First-principles data

* Si(111) whose top-layer Si atoms each carry one F, etch step (*Si)3Si• + C2F6(g) → (*Si)3SiF + CF3(CF2)(g) (the dangling bond taking F from C2F6), 1.15 nm² cell: HSE06-D3(BJ)//r²SCAN+rVV10 with a CCSD(T) cluster correction (remark: not checked against measurements) E<sub>ads</sub> of the reactant prior to reaction (more negative = stronger binding) -0.18 eV, energy change of reaction, separated reactants to products after desorption -0.31 eV, reaction energy with products still adsorbed, relative to the separated reactants -0.45 eV, desorption energy of the product molecule 0.14 eV